Simulation summary

formula	theory	unrelaxed work of separation [J/m²]	spacing [Å]	work function of the contact [eV]	change of vacuum level on adding the sheet [eV]
Nb(110) contact to single-layer ZrS<sub>2</sub>	r2SCAN+rVV10	2.902	1.872	4.649	0.600